Computed values

| compound | symmetry | functional | result |
|---|---|---|---|
| KFeRhSe3 | P-1 | r2SCAN | nearest-neighbour bond length d(Fe–Se) 2.39 Å; nearest-neighbour bond length d(Rh–Se) 2.47 Å; nearest-neighbour bond length d(K–Se) 3.27 Å |
| ScCo₂IrB | #123 | r2SCAN | mean Bader effective charge QB of Sc 1.66 e; mean Bader effective charge QB of Co -0.08 e; mean Bader effective charge QB of Ir -1.15 e; mean Bader effective charge QB of B -0.34 e |
| C3H7N3O3S | P21/c | r2SCAN+rVV10 shifted to the HSE06 gap | b-axis refractive index at 589 nm 1.57; refractive index n at 17° from [100] (λ = 589 nm) 1.62; refractive index n for 589 nm light polarised at 21° to the c axis 1.67 |
| YRh2Si | P63/mmc | r2SCAN | stiffness coefficient c11 281 GPa; stiffness coefficient c12 93.1 GPa; stiffness coefficient c13 115 GPa; stiffness coefficient c33 311 GPa; stiffness coefficient c44 59.6 GPa |
| LiPuSn2Se4 | P2/m | r2SCAN+rVV10 | ΔEf -1.0 eV/atom |
| SrZn(CN₂)₂ | #63 | HSE06 | calculated smallest direct band-gap energy Eg,dir 4.42 eV; bandgap calculated with spin–orbit coupling (SOC) 4.35 eV |
| Sc₃RhPtGa₃Ge | #174 | r2SCAN | ρλ along the worst axis 31.8 ×10⁻¹⁶ Ω m² |
| Ca₃Cu₄ | #63 | r2SCAN | Re(ε) at 633 nm -11; imaginary part of the dielectric constant at a wavelength of 633 nm 9.6 |